Formula  Space group  System  Method  Remark  Result
amorphous In-Zn oxide (In:Zn = 2:1)  -  O atom (bonded to 2 In and 2 Zn; 3.14 Å from the defect) at an O vacancy holding one H (charge +1; as H on metal; the missing O was bonded to 4 In; nearest metals In at 1.9 Å, In at 2.1 Å, In at 2.4 Å, In at 2.6 Å and In at 3.3 Å)  r²SCAN  such values missed their lab check; a learned potential made the glass  quadrupole coupling C_Q of ¹⁷O 2.33 MHz; field-gradient asymmetry η 0.73
a free-standing (010) film of 6 cation layers cut from polar orthorhombic (Pmn21) HfO2  -  indexed on a 3.4 × 5.1 × 3.8 Å cell, with 2 H2O taken up on each face per 26 Å² cell  r2SCAN+rVV10  not checked against measurements  effective coordination number in cation layer 1 (counted from the surface, mean of both faces) 6.7; effective coordination number in cation layer 2 (counted from the surface, mean of both faces) 6.6; effective coordination number in cation layer 3 (counted from the surface, mean of both faces) 6.7
wurtzite aluminum nitride  P6_3mc  Vac_{Al}–H_{i} complex, charge -1, C1 but nearly Cs symmetry, local vibrational mode: the 2nd highest of 3, a bend or wag of H across its bond to N  r²SCAN  -  isotope shift of the harmonic wavenumber (¹⁵N in place of ¹⁴N at an N 1.03 Å from the defect's H) -2.6 cm-1
amorphous gallium zinc oxide with an atomic Ga:Zn ratio of 2:1  -  O vacancy holding one H (charge 0; as H on metal; the missing O was bonded to 2 Ga and 2 Zn; nearest metals Zn at 1.9 Å, Ga at 2.0 Å, Zn at 2.4 Å, Ga at 2.4 Å and Zn at 3.4 Å)  LAK on r2SCAN geometries  not checked against measurements; a learned potential made the glass; it may ionize in a larger cell; this form is never the stable one in HSE06  standard deviation of the whole ESR pattern from In, Ga and H hyperfine splittings 118.0 mT; standard deviation of the whole ESR pattern from In, Ga and H hyperfine splittings (without the nucleus that adds most) 9.9 mT; participation ratio of the spin (as a share of a cell of about 170 atoms) 0.037
cubic aluminium phosphide  F-43m  Zn interstitial at the P-core 30° Shockley partial dislocation, Burgers vector 1/6⟨112⟩, line along ⟨110⟩, glide plane (111), core structure: glide set, with its core atoms paired along the line, one defect per 15.5 Å of line  HSE06 on r2SCAN geometries  not checked against measurements  most stable charge state (at the core, Fermi level at mid-gap) 0.00 e; most stable charge state (in the bulk, Fermi level at mid-gap) 2 e; transition level above the bulk valence band (+2/0, in the bulk) 1.78 eV
In vacancy near the Al2O3/InP(001) interface with In termination  -  0.2 Å into the InP from interface 1, the upper cation-terminated (001) face of InP against Al2O3, at a site bonded to 3 O + 2 P, Fermi level at the VBM of InP, against tetragonal In  r²SCAN  one site in one model; includes a wider rearrangement of the stack; not converged with the cell's size; not checked against measurements  formation energy (charge -1) 5.54 eV
tetragonal Nb4N3  I4/mmm  Ga_{N} defect, the lowest of the inequivalent sites  RPBE on r2SCAN geometries  not checked against measurements  solution energy (against bulk Ga and N2) 5.73 eV
α-cristobalite SiO2(101) with 4.9 single silanols per nm²  -  band of the symmetric Mo-Cl stretch of Cl bonded to Mo (one mode per cell) at the reacting site before the step O-MoCl4* + AlMe3 → O-MoMeCl3* + AlMe2Cl (earlier: MoCl5 binds at O-H and loses Cl as HCl), 1.6 nm² cell  rev-vdW-DF2  such values missed their lab check in r2SCAN+rVV10  harmonic wavenumber 392 cm-1
BN  F-43m  C on N's site next to interstitial H, charge -1, spin 1/2, about Cs symmetry, nucleus: N with 1 H at 1.04 Å and 3 B at 1.53 Å, 2.38 Å from the atom with the most spin  r2SCAN on HSE06 geometries  this charge is never the stable one  net spin on the atom (in its Voronoi cell) 0.060 electrons
low-density a-InGaZnO4 (ρ = 5.24 g/cm³)  -  Zn atom (neighbours O at 1.87 and 1.91 Å; nearest metal In at 2.91 Å; 1.84 Å from the defect) at an O vacancy with one H 3.8 Å away (charge 0; as H on metal; the missing O was bonded to 1 In and 2 Zn; the metals nearest to the vacant site are Zn at 1.8 Å, In at 1.9 Å, Zn at 2.1 Å, Zn at 2.5 Å and Zn at 3.2 Å)  LAK on r2SCAN geometries  not checked against measurements; a learned potential made the glass; the isotropic part lacks core polarization; this form is never the stable one in HSE06  isotropic ⁶⁷Zn hyperfine coupling 201 MHz; principal ⁶⁷Zn hyperfine value (smallest in size) 190 MHz; principal ⁶⁷Zn hyperfine value (middle in size) 195 MHz; principal ⁶⁷Zn hyperfine value (largest in size) 217 MHz
the reaction CH3C(O)2CHC(CH2)O* → CH3C(O)2CHC(CH)O* + H* on Ir(100)  -  -  RPBE//rev-vdW-DF2  not checked against measurements  reaction energy (each species adsorbed separately) -0.02 eV
initially clean rutile GeO2(110) with 1.9 adsorbed HF molecules per nm²  -  removal of one surface atom as H2O(g), 1.07 nm² cell  r2SCAN+rVV10  not checked against measurements; an upper bound; sensitive to the slab's thickness  removal energy (at the easiest site found, with any ligands taken from the surface) 3.90 eV
2H-MoSe2  P63/mmc  interstitial Au, with the pure elements as reservoirs  HSE06  a lower state may be missing; not checked against measurements  formation energy with Fermi level in mid gap 2.53 eV; most stable charge with Fermi level in mid gap 1 e; formation energy with Fermi level at valence band top (charge +1) 1.83 eV; formation energy with Fermi level at valence band top (charge -1) 4.15 eV
third transition state in the aqueous cleavage of the Si-O bond of Si(NH2)(OH)2-OSiH3 (a cluster model of silicon oxynitride) by HF with HCl  -  3 further explicit waters, etchant at 1 mol/L, its parts already together, associative path; at this point: Si-O breaks  B3LYP-D4/C-PCM  -  Si-O distance (bond to the leaving group) 2.270 Å; magnitude of the imaginary frequency 156 cm-1
4H-silicon carbide  -  C_{Si}–F_{C} complex, on the hexagonal site of Si and the quasi-cubic site of C, and after taking an electron on the hexagonal site of C and the hexagonal site of Si, net spin 1 μB at charge -2 and 0 μB at charge -3, in a metastable form at charge -3  DD-r2SCAN  one charge is never the lowest (negative U); such values missed their lab check  vertical photoionization energy (electron release from charge -3) 0.68 eV; vertical emission energy if radiative (hole capture at charge -3) 2.82 eV
gallium antimonide-I  -  Mg_{i} defect, charge +2, no free-carrier scattering  PBEsol (partly with r2SCAN force constants) + T-matrix and Boltzmann transport  the same calculation in r2SCAN missed its lab check on dopants that give free carriers; the defect's scattering is probably a little low; the host's gap nearly or wholly closes in this functional  lattice thermal conductivity at 300 K (1e17 defects/cm³) 29.9 W/(m K); lattice thermal conductivity at 300 K (1e18 defects/cm³) 29.8 W/(m K); lattice thermal conductivity at 300 K (1e19 defects/cm³) 28.9 W/(m K); lattice thermal conductivity at 300 K (1e20 defects/cm³) 23.3 W/(m K); lattice thermal conductivity at 300 K (1e21 defects/cm³) 12.8 W/(m K)